1. Y3CoO (Pnma, No. 62): r2SCAN meta-GGA largest atomic moment 1.05 μB, magnetisation 0.00 T, size of the spin polarisation at Fermi level 0.00 %, lead of parallel spins over the best other order -26.6 meV per magnetic atom